formula  case  functional  remark  result
monoclinic ZrO2  Se_O defect, 3-fold Zr-coordinated O site, mean distance 2.09 Å, total magnetic moment 1 μB for q = +3 and 0 μB for q = +2  r²SCAN  it has rearranged away from the named sites; one charge is never the lowest (negative U); this method missed its lab check  (+3/+2) thermodynamic transition level above the valence band edge 0.71 eV; (+3/+2) thermodynamic transition level below the conduction band edge 3.44 eV
GaN(0001) with 75% NH2 and 25% NH3 on the top-layer Ga sites  F atom (in C5HF6O2, which has no bond to the surface; bonded to C; one of 6 alike) of reacted hexafluoroacetylacetone (enol) (split into C5HF6O2 (with no bond to the surface) and H (on N)), adsorbate coverage of 0.95 per nm²  PBEsol ΔSCF on r2SCAN+rVV10 geometries  its lab check passed, but had no case like this; the slab has an unscreened polarization field; the slab's own field lowers the top's lines by roughly 0.2 eV against the substrate's; other products may be lower  F 1s core ionization energy (relative to the vacuum level of the surface with no adsorbate, calibrated using one experimental peak) 692.06 eV